First-principles data

HSE06 ΔSCF on r2SCAN+rVV10 geometries gives a C atom (in C7H9O2Si; bonded to 3 H and O) of the adsorbed product of the step O-SiPh(OMe)2* + H2O → O-SiPh(OH)(OMe)* + MeOH (earlier: SiPh(OMe)3 binds at O-H and loses OMe as MeOH) on SiO2 (amorphous, 4.1 surface OH per nm²) (at a coverage of 0.69/nm²) (remark: not checked against measurements; one small patch, and a learned potential made the glass; the surface is metastable, as it has a lower form; the product may have lower forms) a core-level C 1s binding-energy shift (relative to C bonded to 3 H and O in gaseous SiPh(OMe)3) of 0.29 eV.
B2GP-PLYP-D3(BJ)//ωB97X-D3(BJ) gives the gas-phase DEA reaction NHF + e⁻ → NF⁻ + H (remark: not checked against measurements) a thermochemical threshold at 0 K of 2.91 eV.